Calculated properties

When Au substituting for W at a ⟨100⟩ edge dislocation in W (Im-3m) (Burgers vector ⟨100⟩, line along ⟨011⟩, glide plane (011), one defect per 8.9 Å of line) is calculated with PBEsol, the shortest interatomic distance to Au at the core is 2.63 Å, the Löwdin charge on Au at the dislocation core is 0.54 e, the distance of the lowest-energy site from the dislocation core centre is 1.6 Å and the excess Voronoi cell volume at its preferred segregation site in the solute-free core is 24.5 %.